{"compound": "CaAgGa4 (110) surface", "space_group": "C2/m, #12", "system": "film thickness 15.3 Å", "method": "r²SCAN", "avg. NN distance rNN [Å]": 2.647, "slab thickness between the outermost nuclei [Å]": 13.75, "min. internuclear distance [Å]": 2.500}
{"compound": "Sr2CuGe2", "system": "(010) slab, thickness ≈ 9 Å, indices referred to the ordered cell, Ba substituted for the outermost Sr", "method": "GGA-PBEsol", "avg. NN distance rNN [Å]": 2.676, "vertical height h between the lowest and highest atoms [Å]": 7.537, "distance from a substituted site to the nearest host atom in the film [Å]": 3.231}